Computed values

| Formula | Symmetry | System | Method | Magnetization M [μB per atom] |
|---|---|---|---|---|
| trigonal Co3 Rh1 Ru2(112̄0) surface | P3m1, #156 | 6.6 Å film | r2SCAN meta-GGA | 1.19 |